Relaxed structures from a DFT study of interstitial O near the interface of amorphous Al2O3 on bixbyite In2O3(001)

They can include metastable forms and reference structures, such as a clean host or a free molecule. Learned potentials proposed many of the starting structures, and made any amorphous part.

A periodic cell (Al44In48O139, charge +1, net moment 1 μB), relaxed in r2SCAN:
231
Lattice="10.1571 0 0 0 10.1571 0 0 0 26.5713" pbc="T T T"
O 9.578 3.243 0.004
O 8.757 6.371 -0.001
O 6.44 4.004 0.16
O 1.931 4.487 0.303
O 3.868 9.429 0.373
In 2.65 7.758 1.008
In 7.86 2.699 1.148
In 0.063 4.955 1.129
In 0.214 9.86 1.11
In 7.62 7.765 1.204
In 5.273 0.551 1.284
In 2.687 2.768 1.286
In 5.372 5.41 1.344
O 9.298 1.259 2.11
O 1.185 6.442 2.158
O 6.304 9.09 2.154
O 4.183 4.014 2.256
O 4.002 6.776 2.363
O 1.712 9.172 2.436
O 8.716 4.141 2.505
O 9.079 8.678 2.504
O 3.652 1.32 2.571
O 6.49 1.733 2.638
O 6.802 6.348 2.562
O 1.347 3.64 2.708
In 7.816 0.13 3.361
In 2.645 5.239 3.354
In 9.963 2.678 3.722
In 0.474 7.764 3.69
In 5.509 7.763 3.709
In 4.909 2.668 3.799
In 2.654 0.153 4.032
In 7.787 5.225 4.106
O 6.437 3.677 4.842
O 9.097 6.812 4.822
O 3.99 8.724 4.776
O 8.734 1.274 4.89
O 1.341 1.703 4.85
O 3.65 4.136 4.927
O 1.72 6.359 4.899
O 6.778 9.191 4.872
O 1.242 9.111 5.233
O 4.088 1.333 5.301
O 9.201 4.033 5.285
O 6.31 6.439 5.26
In 2.664 7.778 6.245
In 7.747 7.782 6.238
In 5.22 9.968 6.238
In 0.148 0.497 6.252
In 2.677 2.706 6.253
In 7.768 2.698 6.261
In 5.211 4.9 6.268
In 0.151 5.588 6.253
O 6.329 1.366 7.196
O 1.262 4.049 7.22
O 4.091 6.443 7.211
O 9.176 9.12 7.19
O 1.712 1.281 7.597
O 6.792 4.13 7.571
O 8.725 6.362 7.566
O 6.403 8.754 7.64
O 3.634 9.209 7.557
O 9.111 1.728 7.659
O 4.018 3.665 7.69
O 1.331 6.818 7.667
In 7.747 0.168 8.421
In 2.678 5.245 8.454
In 0.495 2.705 8.781
In 5.565 2.708 8.795
In 4.858 7.796 8.77
In 9.944 7.789 8.78
In 2.674 0.169 9.122
In 7.764 5.252 9.108
O 6.414 6.831 9.842
O 4.01 1.735 9.937
O 9.111 3.672 9.87
O 1.325 8.764 9.896
O 8.718 9.219 9.947
O 6.786 1.285 9.953
O 1.711 4.13 9.995
O 3.631 6.386 9.975
O 6.364 4.069 10.314
O 9.189 6.443 10.342
O 4.085 9.155 10.327
O 1.248 1.369 10.368
In 5.191 0.536 11.333
In 7.783 2.718 11.282
In 0.137 4.887 11.305
In 5.248 5.614 11.287
In 2.678 7.825 11.306
In 7.722 7.801 11.287
In 0.116 10.003 11.312
In 2.678 2.684 11.354
O 4.14 4.036 12.169
O 6.277 9.138 12.239
O 1.233 6.435 12.338
O 9.175 1.379 12.376
O 6.423 1.82 12.64
O 8.751 4.127 12.634
O 6.798 6.375 12.609
O 4.027 6.885 12.688
O 9.09 8.78 12.65
O 1.68 9.195 12.667
O 3.628 1.306 12.849
O 1.361 3.657 12.758
In 7.669 0.143 13.429
In 2.739 5.274 13.37
In 0.398 7.747 13.791
In 4.927 2.744 13.854
In 9.988 2.735 13.906
In 5.511 7.76 13.931
In 7.869 5.323 14.141
In 2.579 0.062 14.277
O 3.847 4.271 14.811
O 8.916 6.997 14.866
O 6.971 8.985 14.89
O 4.16 9.044 15.027
O 1.083 1.421 15.063
O 6.718 3.584 15.075
O 8.692 1.146 15.199
O 5.81 1.252 15.212
O 2.147 6.292 15.223
O 9.339 4.176 15.321
O 6.11 6.173 15.258
O 1.123 8.906 15.448
Al 7.261 2.019 15.78
Al 8.002 8.092 15.933
Al 4.792 0.146 16.1
Al 10.145 0.2 16.071
Al 6.011 4.751 16.232
O 3.363 1.183 16.285
Al 3.067 4.949 16.268
O 1.61 3.892 16.409
Al 1.694 7.331 16.618
Al 1.926 2.11 16.693
Al 0.062 4.802 16.685
O 9.148 9.085 16.902
O 4.632 4.103 17.122
O 0.136 6.531 17.161
O 7.444 4.886 17.375
O 7.079 7.632 17.355
O 0.643 1.106 17.506
O 7.311 2.077 17.553
O 2.882 6.155 17.614
O 5.588 9.916 17.606
O 1.496 8.479 18.02
O 9.753 3.964 18.28
Al 9.888 8.154 18.308
Al 7.998 3.499 18.395
Al 7.598 6.329 18.366
O 2.446 2.794 18.463
Al 4.171 3.189 18.542
Al 5.898 8.324 18.585
Al 6.543 0.834 18.711
O 4.191 8.011 18.996
Al 0.81 0.771 19.239
Al 1.084 3.641 19.294
Al 2.654 8.769 19.282
O 5.052 1.841 19.396
Al 3.343 6.182 19.37
O 6.247 6.619 19.409
O 8.943 6.945 19.39
O 6.893 9.435 19.597
O 9.818 9.577 19.555
O 2.509 0.315 19.701
O 6.962 3.948 19.735
O 4.273 4.541 19.658
O 7.774 1.493 20.04
O 1.806 5.026 20.116
O 0.332 2.248 20.16
O 2.276 7.444 20.423
Al 5.943 5.343 20.587
Al 8.354 9.883 20.59
Al 3.941 1.044 20.772
Al 6.502 2.583 20.907
O 4.269 6.207 21.22
Al 8.61 6.762 21.162
Al 3.743 4.262 21.446
Al 9.254 2.308 21.532
O 3.121 2.504 21.521
Al 1.592 6.105 21.626
O 5.554 1.235 21.742
O 7.299 5.743 21.738
O 8.207 8.408 21.704
O 5.478 3.962 21.796
O 3.664 9.56 21.755
Al 3.629 7.747 21.865
O 9.224 0.586 22.007
O 10.008 6.048 21.983
O 7.752 2.978 22.122
O 0.125 3.389 22.534
O 2.448 4.681 22.608
O 5.757 7.985 22.633
Al 1.819 2.884 22.809
O 2.225 7.336 22.845
O 1.535 1.016 22.997
Al 6.891 4.244 23.109
Al 2.968 0.026 23.233
Al 7.402 8.479 23.251
Al 0.033 0.149 23.42
Al 9.896 4.941 23.431
Al 5.783 1.208 23.48
O 4.753 7.704 23.507
O 0.051 8.644 24.001
O 7.041 10.092 23.96
O 6.064 5.501 24.112
O 4.195 0.853 24.172
O 6.137 2.773 24.177
O 8.357 4.703 24.193
O 7.973 7.416 24.468
Al 1.718 7.695 24.544
O 1.665 3.182 24.601
O 0.799 5.858 24.583
O 2.509 9.325 24.654
O 9.517 1.111 24.806
Al 4.746 6.199 25.024
Al 2.28 4.868 25.204
O 4.082 4.507 25.329
Al 7.44 5.863 25.263
Al 7.975 0.41 25.429
O 3.075 6.738 25.444
Al 9.455 7.801 25.466
Al 0.493 2.288 25.605
Al 5.253 3.195 25.642
Al 3.236 0.436 25.786
O 5.975 6.688 26.31
O 0.891 8.072 26.336
O 8.622 9.188 26.359
O 1.597 1.168 26.542
O 6.908 1.207 26.508
O 4.196 1.963 26.472

A periodic cell (Al44In48O139, charge +1, net moment 1 μB), relaxed in r2SCAN:
231
Lattice="10.1571 0 0 0 10.1571 0 0 0 26.5713" pbc="T T T"
O 6.439 4.006 0.161
O 1.93 4.505 0.298
O 3.862 9.466 0.362
In 2.658 7.771 0.977
In 7.858 2.708 1.131
In 0.056 4.98 1.098
In 0.212 9.858 1.087
In 7.597 7.77 1.165
In 5.278 0.57 1.258
In 2.687 2.782 1.269
In 5.361 5.422 1.31
O 9.299 1.26 2.099
O 1.185 6.446 2.148
O 6.298 9.1 2.145
O 4.184 4.028 2.25
O 4.001 6.788 2.353
O 1.711 9.175 2.429
O 8.726 4.145 2.493
O 6.8 6.35 2.549
O 9.069 8.674 2.486
O 3.657 1.331 2.561
O 6.495 1.738 2.631
O 1.357 3.64 2.707
In 7.816 0.126 3.334
In 2.648 5.245 3.327
In 9.968 2.672 3.694
In 0.472 7.766 3.663
In 5.513 7.759 3.683
In 4.91 2.67 3.776
In 2.661 0.148 4.005
In 7.788 5.223 4.08
O 1.343 1.693 4.839
O 6.44 3.671 4.833
O 9.106 6.804 4.812
O 3.999 8.719 4.769
O 8.739 1.261 4.877
O 3.651 4.134 4.919
O 1.725 6.353 4.888
O 6.789 9.185 4.865
O 1.249 9.1 5.224
O 4.097 1.327 5.29
O 9.203 4.023 5.271
O 6.315 6.433 5.252
In 0.152 0.484 6.226
In 2.682 2.695 6.225
In 7.776 2.682 6.233
In 5.218 4.887 6.242
In 0.161 5.574 6.223
In 2.672 7.766 6.22
In 7.755 7.77 6.214
In 5.228 9.956 6.213
O 6.341 1.346 7.186
O 1.265 4.033 7.208
O 4.1 6.427 7.2
O 9.188 9.104 7.189
O 3.648 9.188 7.549
O 1.721 1.264 7.586
O 9.115 1.71 7.648
O 6.798 4.109 7.56
O 8.734 6.347 7.555
O 6.418 8.737 7.634
O 4.024 3.647 7.679
O 1.343 6.8 7.655
In 7.761 0.146 8.402
In 2.686 5.224 8.426
In 4.875 7.772 8.743
In 0.507 2.679 8.756
In 5.573 2.684 8.764
In 9.955 7.764 8.755
In 2.686 0.146 9.098
In 7.778 5.226 9.081
O 6.426 6.804 9.842
O 6.796 1.255 9.94
O 4.026 1.707 9.923
O 9.124 3.642 9.859
O 1.338 8.733 9.89
O 1.726 4.104 9.981
O 3.648 6.352 9.959
O 8.731 9.195 9.954
O 6.379 4.04 10.299
O 9.203 6.414 10.33
O 4.102 9.129 10.314
O 1.259 1.337 10.362
In 5.209 0.507 11.311
In 2.693 2.656 11.325
In 7.789 2.683 11.252
In 0.149 4.854 11.278
In 5.265 5.579 11.26
In 2.705 7.792 11.273
In 7.742 7.766 11.27
In 0.135 9.955 11.296
O 4.159 4.003 12.157
O 6.296 9.107 12.229
O 1.255 6.396 12.318
O 9.181 1.318 12.354
O 6.438 1.794 12.63
O 8.763 4.086 12.618
O 6.834 6.341 12.614
O 1.371 3.62 12.74
O 4.051 6.848 12.664
O 9.119 8.699 12.68
O 1.714 9.162 12.659
O 3.639 1.279 12.836
In 2.76 5.236 13.343
In 7.677 0.11 13.414
In 4.927 2.706 13.846
In 0.479 7.717 13.77
In 10.006 2.666 13.854
In 5.517 7.719 13.91
In 7.837 5.232 14.128
In 2.598 0.044 14.264
O 3.845 4.249 14.801
O 7.049 8.872 14.83
O 1.073 1.363 15.046
O 8.995 6.924 15
O 4.179 9.012 15.01
O 6.667 3.542 15.082
O 8.685 1.088 15.19
O 5.841 1.17 15.181
O 6.147 6.137 15.245
O 2.167 6.305 15.185
O 9.26 4.034 15.29
O 1.097 8.867 15.455
Al 7.263 1.984 15.771
Al 7.985 8.073 16.005
Al 4.785 0.119 16.095
Al 10.135 0.175 16.065
O 3.362 1.162 16.237
Al 5.997 4.73 16.247
Al 3.029 4.923 16.248
O 1.587 3.826 16.311
Al 0.018 4.63 16.626
Al 1.633 7.307 16.599
Al 1.926 2.071 16.686
O 0.012 6.416 16.884
O 9.114 9.087 16.938
O 4.59 4.125 17.122
O 7.439 4.873 17.378
O 7.027 7.61 17.371
O 0.639 1.078 17.503
O 7.287 2.06 17.536
O 2.703 6.083 17.62
O 5.564 9.892 17.601
O 1.381 8.415 18.024
O 9.749 3.939 18.266
O 2.415 2.805 18.431
Al 7.97 3.465 18.413
Al 7.572 6.317 18.391
Al 9.798 8.325 18.435
Al 4.145 3.216 18.563
Al 5.833 8.306 18.612
Al 6.488 0.833 18.719
O 4.101 7.963 18.925
Al 0.798 0.815 19.264
Al 1.078 3.645 19.326
Al 2.573 8.722 19.319
O 4.991 1.828 19.366
Al 3.245 6.187 19.394
O 6.229 6.641 19.432
O 8.953 6.975 19.355
O 4.257 4.581 19.649
O 6.839 9.433 19.607
O 9.759 9.673 19.608
O 2.467 0.29 19.692
O 6.908 3.944 19.706
O 7.708 1.502 20.013
O 0.299 2.271 20.173
O 1.835 4.958 20.191
O 2.087 7.377 20.318
Al 5.934 5.364 20.61
Al 8.27 9.933 20.645
Al 3.925 1.038 20.785
Al 6.49 2.61 20.921
O 4.205 6.246 21.224
Al 8.622 6.778 21.185
Al 3.71 4.29 21.439
O 3.103 2.522 21.498
Al 9.276 2.342 21.597
O 5.542 1.26 21.731
O 7.349 5.706 21.688
Al 1.65 6.191 21.653
O 8.158 8.424 21.705
O 5.458 3.991 21.789
O 3.664 9.556 21.75
O 9.186 0.617 22.028
O 10.05 6.107 21.988
O 7.753 2.998 22.109
Al 3.913 7.762 22.144
O 0.148 3.428 22.549
O 2.473 4.706 22.663
O 5.691 7.939 22.689
Al 1.838 2.904 22.83
O 2.312 7.406 22.848
O 1.515 1.028 22.952
Al 6.913 4.292 23.093
Al 2.938 0.02 23.226
Al 7.282 8.472 23.239
Al 0.029 0.146 23.419
Al 9.927 4.993 23.422
Al 5.757 1.222 23.479
O 4.725 7.832 23.841
O 7.016 10.113 23.949
O 0.068 8.637 23.976
O 4.156 0.889 24.145
O 6.085 5.513 24.116
O 6.133 2.789 24.161
O 8.388 4.733 24.174
O 7.967 7.449 24.446
Al 1.73 7.733 24.548
O 1.682 3.183 24.616
O 0.83 5.895 24.575
O 2.442 9.396 24.678
O 9.521 1.114 24.803
Al 4.769 6.299 24.987
Al 2.3 4.896 25.201
Al 7.453 5.888 25.237
O 4.097 4.579 25.332
Al 7.962 0.417 25.407
Al 9.448 7.825 25.439
O 3.067 6.79 25.502
Al 0.49 2.3 25.605
Al 5.25 3.247 25.613
Al 3.225 0.475 25.774
O 6.01 6.715 26.32
O 0.866 8.104 26.346
O 8.607 9.2 26.342
O 6.914 1.211 26.506
O 4.198 2 26.45
O 8.77 6.384 26.545
O 1.591 1.198 26.561
O 9.571 3.26 26.563

A periodic cell (Al44In48O139, charge +1, net moment 1 μB), relaxed in r2SCAN:
231
Lattice="10.1571 0 0 0 10.1571 0 0 0 26.5713" pbc="T T T"
O 6.331 4 0.169
O 1.877 4.438 0.342
O 3.828 9.477 0.413
In 7.804 2.733 1.12
In 0.011 4.971 1.125
In 2.637 7.796 1.074
In 0.166 9.887 1.116
In 7.584 7.792 1.195
In 5.254 0.586 1.279
In 2.642 2.75 1.327
In 5.31 5.453 1.302
O 9.253 1.288 2.105
O 1.145 6.449 2.158
O 6.272 9.111 2.153
O 4.138 4.043 2.256
O 3.975 6.794 2.405
O 8.675 4.163 2.485
O 6.763 6.363 2.534
O 9.042 8.697 2.504
O 1.668 9.198 2.456
O 3.631 1.331 2.59
O 6.461 1.758 2.636
O 1.307 3.649 2.738
In 7.779 0.151 3.357
In 2.612 5.244 3.361
In 9.922 2.684 3.723
In 0.437 7.778 3.692
In 5.486 7.777 3.71
In 4.881 2.694 3.795
In 2.63 0.164 4.048
In 7.75 5.241 4.089
O 6.412 3.691 4.842
O 9.065 6.82 4.817
O 3.967 8.738 4.784
O 8.704 1.282 4.893
O 1.311 1.71 4.856
O 3.624 4.148 4.936
O 1.689 6.372 4.9
O 6.755 9.203 4.873
O 1.215 9.116 5.243
O 4.069 1.349 5.306
O 9.167 4.046 5.274
O 6.286 6.449 5.254
In 0.125 5.592 6.246
In 2.642 7.784 6.245
In 7.724 7.789 6.235
In 5.197 9.979 6.239
In 0.124 0.505 6.253
In 2.654 2.714 6.254
In 7.745 2.709 6.259
In 5.19 4.909 6.267
O 6.311 1.373 7.196
O 1.237 4.055 7.219
O 4.072 6.45 7.211
O 9.155 9.125 7.19
O 1.693 1.285 7.6
O 6.772 4.139 7.571
O 8.705 6.369 7.564
O 6.383 8.76 7.641
O 3.616 9.213 7.56
O 9.09 1.736 7.658
O 3.998 3.672 7.693
O 1.311 6.82 7.666
In 7.73 0.172 8.417
In 2.658 5.25 8.451
In 0.48 2.707 8.78
In 5.548 2.714 8.791
In 4.842 7.798 8.768
In 9.928 7.792 8.775
In 2.659 0.17 9.121
In 7.754 5.254 9.105
O 6.402 6.831 9.842
O 6.774 1.288 9.948
O 3.999 1.734 9.934
O 9.102 3.678 9.867
O 1.312 8.76 9.897
O 8.703 9.221 9.945
O 1.699 4.132 9.995
O 3.618 6.384 9.976
O 6.354 4.07 10.311
O 9.184 6.444 10.343
O 4.07 9.153 10.327
O 1.239 1.371 10.369
In 5.184 0.53 11.323
In 2.673 2.687 11.348
In 7.774 2.718 11.272
In 0.133 4.89 11.309
In 5.24 5.613 11.287
In 2.669 7.817 11.307
In 7.712 7.797 11.284
In 0.107 10 11.303
O 4.137 4.033 12.169
O 6.265 9.131 12.233
O 9.167 1.373 12.364
O 1.233 6.427 12.366
O 6.42 1.813 12.63
O 8.744 4.121 12.626
O 6.797 6.37 12.611
O 9.085 8.774 12.647
O 4.025 6.881 12.689
O 1.67 9.191 12.663
O 3.628 1.299 12.841
O 1.363 3.656 12.758
In 7.658 0.134 13.414
In 2.749 5.266 13.389
In 4.933 2.73 13.847
In 0.39 7.755 13.792
In 9.986 2.724 13.885
In 5.511 7.742 13.94
In 7.866 5.311 14.142
In 2.591 0.051 14.258
O 3.864 4.244 14.815
O 8.933 6.974 14.88
O 6.989 8.961 14.871
O 1.1 1.413 15.044
O 4.154 9.035 15.033
O 6.735 3.555 15.072
O 8.703 1.121 15.182
O 5.814 1.218 15.19
O 9.372 4.181 15.289
O 6.09 6.133 15.251
O 2.257 6.298 15.267
O 1.157 8.895 15.45
Al 7.264 1.983 15.763
Al 8.024 8.092 15.929
Al 4.793 0.134 16.103
Al 10.151 0.181 16.053
Al 6.011 4.712 16.235
O 3.39 1.206 16.315
Al 3.125 4.947 16.286
O 1.642 3.916 16.422
Al 1.772 7.348 16.63
Al 1.907 2.097 16.666
Al 0.08 4.803 16.662
O 9.194 9.051 16.895
O 4.637 4.039 17.131
O 0.226 6.519 17.164
O 7.098 7.624 17.329
O 7.452 4.869 17.353
O 0.616 1.089 17.472
O 7.303 2.035 17.53
O 5.606 9.851 17.581
O 3.045 6.205 17.657
O 1.598 8.447 18.065
O 9.72 3.924 18.217
Al 7.631 6.323 18.329
Al 9.95 8.135 18.309
O 2.368 2.696 18.421
Al 7.973 3.464 18.366
Al 4.121 2.999 18.465
Al 5.958 8.331 18.621
Al 6.558 0.795 18.701
Al 0.823 0.775 19.209
Al 1.022 3.582 19.227
O 5.027 1.709 19.345
O 6.238 6.589 19.323
Al 3.212 5.87 19.404
O 8.971 6.931 19.367
Al 2.658 8.757 19.428
O 4.39 8.413 19.541
O 7.033 9.416 19.528
O 9.879 9.554 19.544
O 4.086 4.262 19.648
O 2.47 0.324 19.707
O 6.904 3.892 19.682
O 7.789 1.49 20.031
O 1.649 5.031 19.983
O 0.307 2.236 20.148
Al 6.026 5.32 20.547
O 2.319 7.359 20.486
Al 8.421 9.87 20.581
Al 3.931 0.97 20.775
Al 6.529 2.552 20.908
O 4.346 6.097 20.943
Al 8.667 6.776 21.164
Al 3.812 4.113 21.439
Al 4.311 7.873 21.381
Al 9.254 2.309 21.535
Al 1.637 6.043 21.547
O 3.132 2.419 21.588
O 7.398 5.688 21.647
O 5.549 1.231 21.718
O 8.288 8.42 21.702
O 3.56 9.562 21.747
O 5.526 3.953 21.769
O 9.254 0.59 21.997
O 10.096 6.123 22.019
O 7.756 2.965 22.134
O 5.713 8.165 22.354
O 0.121 3.416 22.521
O 2.465 4.667 22.462
Al 1.804 2.853 22.808
O 1.518 1 23.061
Al 6.888 4.292 23.071
O 2.38 7.217 23.121
Al 7.193 8.51 23.109
O 3.762 7.105 23.193
Al 2.962 10.147 23.251
Al 0.015 0.126 23.427
Al 9.889 4.969 23.425
Al 5.753 1.229 23.462
O 7.011 10.144 23.922
O 5.99 5.603 24.006
O 0.124 8.611 24.015
O 4.174 0.863 24.178
O 6.089 2.817 24.152
O 8.317 4.803 24.157
O 7.891 7.546 24.39
O 1.629 3.195 24.591
O 0.817 5.835 24.598
O 2.524 9.322 24.708
O 9.486 1.103 24.8
Al 1.675 7.751 24.795
Al 4.61 6.222 24.927
O 4.002 4.525 25.222
Al 7.346 6.002 25.156
Al 2.218 4.837 25.27
Al 7.912 0.438 25.392
Al 9.348 7.879 25.43
Al 0.453 2.292 25.597
Al 5.184 3.219 25.607
O 3.004 6.755 25.666
Al 3.215 0.47 25.795
O 5.873 6.71 26.23
O 0.789 8.106 26.401
O 8.559 9.241 26.356
O 6.86 1.237 26.491
O 4.138 1.999 26.469
O 9.526 3.269 26.544
O 8.674 6.436 26.497
O 1.551 1.183 26.553

A periodic cell (Al44In48O139, charge +1, net moment 1 μB), relaxed in r2SCAN:
231
Lattice="10.1571 0 0 0 10.1571 0 0 0 26.5713" pbc="T T T"
O 6.64 4.106 0.081
O 2.055 4.476 0.067
O 3.866 9.426 0.404
In 0.197 4.954 0.995
In 2.603 7.825 1.114
In 0.184 9.838 1.077
In 7.929 2.733 1.177
In 2.755 2.798 1.181
In 5.284 5.484 1.167
In 7.658 7.708 1.199
In 5.262 0.529 1.325
O 9.302 1.25 2.09
O 1.213 6.438 2.144
O 6.348 9.093 2.144
O 4.242 4.033 2.176
O 4.014 6.799 2.416
O 8.815 4.174 2.479
O 6.766 6.305 2.513
O 9.097 8.659 2.477
O 1.67 9.212 2.457
O 3.653 1.355 2.569
O 6.514 1.75 2.607
O 1.404 3.657 2.587
In 2.685 5.248 3.333
In 7.835 0.134 3.353
In 10.016 2.717 3.68
In 0.48 7.762 3.697
In 5.53 7.753 3.695
In 4.93 2.702 3.764
In 2.671 0.188 4.035
In 7.803 5.233 4.051
O 1.363 1.748 4.832
O 6.46 3.691 4.821
O 9.102 6.823 4.808
O 4.011 8.752 4.761
O 8.768 1.299 4.858
O 3.675 4.152 4.894
O 1.735 6.369 4.884
O 6.799 9.201 4.861
O 6.339 6.449 5.245
O 1.258 9.136 5.225
O 4.114 1.363 5.288
O 9.227 4.051 5.256
In 0.161 0.524 6.236
In 2.703 2.729 6.246
In 7.793 2.717 6.235
In 0.162 5.601 6.242
In 2.684 7.797 6.23
In 7.761 7.794 6.231
In 5.238 9.988 6.222
In 5.239 4.919 6.251
O 6.353 1.385 7.177
O 1.283 4.069 7.212
O 4.111 6.461 7.196
O 9.191 9.141 7.177
O 3.65 9.23 7.547
O 1.728 1.304 7.581
O 9.129 1.753 7.643
O 6.816 4.147 7.558
O 8.742 6.379 7.56
O 6.418 8.772 7.63
O 4.041 3.691 7.672
O 1.347 6.839 7.651
In 7.763 0.188 8.409
In 2.695 5.268 8.445
In 0.509 2.728 8.773
In 5.585 2.727 8.781
In 4.871 7.819 8.761
In 9.959 7.809 8.77
In 2.686 0.192 9.111
In 7.777 5.272 9.102
O 6.426 6.851 9.836
O 6.803 1.308 9.938
O 4.021 1.765 9.928
O 9.126 3.693 9.871
O 1.336 8.787 9.886
O 8.731 9.238 9.939
O 1.722 4.154 9.991
O 3.644 6.41 9.968
O 6.374 4.091 10.308
O 9.202 6.462 10.335
O 4.094 9.18 10.318
O 1.258 1.391 10.357
In 5.2 0.561 11.321
In 7.799 2.741 11.28
In 0.15 4.91 11.31
In 5.26 5.638 11.286
In 7.733 7.819 11.284
In 2.684 7.85 11.3
In 0.123 10.024 11.308
In 2.682 2.709 11.351
O 4.14 4.069 12.177
O 6.286 9.162 12.224
O 1.243 6.46 12.336
O 9.189 1.403 12.377
O 6.428 1.845 12.619
O 6.81 6.393 12.61
O 9.097 8.794 12.649
O 8.769 4.15 12.65
O 4.031 6.911 12.684
O 1.682 9.22 12.659
O 3.622 1.344 12.848
O 1.377 3.684 12.775
In 7.677 0.167 13.42
In 2.744 5.309 13.391
In 4.934 2.789 13.828
In 0.402 7.761 13.799
In 9.994 2.765 13.927
In 5.508 7.789 13.922
In 7.885 5.344 14.161
In 2.546 0.108 14.272
O 3.932 4.379 14.837
O 8.929 7.008 14.896
O 6.965 9.006 14.87
O 6.723 3.613 15.048
O 4.146 9.097 15.002
O 1.062 1.453 15.096
O 8.677 1.155 15.196
O 5.799 1.307 15.174
O 2.094 6.315 15.233
O 6.134 6.214 15.263
O 9.352 4.187 15.372
O 1.102 8.941 15.435
Al 7.258 2.049 15.771
Al 7.968 8.098 15.925
Al 4.763 0.222 16.053
Al 10.121 0.202 16.09
Al 5.958 4.757 16.191
O 3.339 1.234 16.296
Al 3.083 4.997 16.29
O 1.639 3.929 16.445
Al 1.704 7.378 16.64
Al 1.894 2.132 16.747
Al 0.078 4.811 16.748
O 9.107 9.077 16.906
O 4.621 4.106 17.157
O 0.175 6.537 17.246
O 7.418 4.898 17.347
O 7.007 7.662 17.341
O 0.594 1.113 17.533
O 7.321 2.116 17.542
O 5.623 10.016 17.517
O 3.039 6.277 17.572
O 1.416 8.584 17.978
Al 9.821 8.112 18.311
Al 7.985 3.541 18.396
O 9.763 3.987 18.36
Al 7.403 6.321 18.357
O 2.4 2.799 18.516
Al 5.843 8.466 18.456
Al 4.122 3.222 18.58
Al 6.529 0.89 18.69
O 4.171 8.237 18.948
O 5.898 6.495 19.226
Al 0.716 0.691 19.258
Al 3.799 6.42 19.272
Al 2.552 8.74 19.284
O 5.004 1.842 19.387
Al 1.055 3.564 19.442
O 8.721 6.944 19.401
O 6.81 9.445 19.559
O 9.715 9.498 19.608
O 6.885 3.948 19.703
O 4.167 4.577 19.703
O 2.41 0.261 19.771
O 7.703 1.474 20.033
O 2.171 7.22 20.078
O 0.244 2.152 20.183
O 1.774 4.683 20.607
Al 5.854 5.285 20.607
Al 8.211 9.855 20.629
Al 3.909 0.971 20.75
Al 6.442 2.571 20.89
O 4.359 6.347 21.2
Al 8.449 6.79 21.2
Al 1.499 6.279 21.396
O 3.051 2.379 21.491
Al 3.564 4.173 21.451
Al 9.213 2.271 21.561
O 5.525 1.187 21.714
O 7.169 5.744 21.743
O 5.38 3.918 21.783
O 7.873 8.394 21.763
O 3.718 9.458 21.767
O 9.939 6.122 21.901
O 9.1 0.544 22.022
O 7.722 3.011 22.06
Al 3.963 7.71 22.201
O 0.139 3.34 22.544
O 2.288 7.291 22.691
Al 1.821 2.726 22.837
O 1.457 0.854 22.94
O 2.733 4.393 23.009
Al 6.809 4.203 23.093
Al 2.918 10.09 23.201
Al 9.849 4.93 23.319
Al 7.01 8.319 23.324
Al 10.093 0.052 23.381
Al 5.7 1.139 23.45
O 5.254 7.831 23.491
O 0.049 8.543 23.928
O 6.903 10.012 23.999
O 4.091 0.852 24.138
O 6.186 2.671 24.129
O 8.318 4.658 24.117
O 5.938 5.322 24.29
O 0.814 5.766 24.423
O 7.917 7.305 24.423
Al 1.623 7.601 24.402
O 1.67 2.908 24.616
O 2.586 9.149 24.612
O 9.458 1.02 24.783
Al 2.4 4.616 24.845
O 3.145 6.456 24.864
Al 5.061 6.714 24.903
Al 7.89 0.381 25.398
Al 7.488 5.664 25.373
Al 9.406 7.74 25.403
O 4.208 4.228 25.467
Al 0.458 2.151 25.599
Al 5.519 2.985 25.72
Al 3.226 0.359 25.756
O 3.75 6.772 26.182
O 0.921 7.931 26.231
O 6.242 6.8 26.317
O 8.599 9.159 26.321
O 6.867 1.34 26.434
O 1.579 1.039 26.527
O 4.255 1.876 26.483
O 8.858 6.298 26.538
O 9.634 3.199 26.558
